{"compound": "PdPtS2", "space_group": "P-3m1", "method": "MACE-MPA-0 (machine-learned potential)", "ΔEf [eV/atom]": -0.08}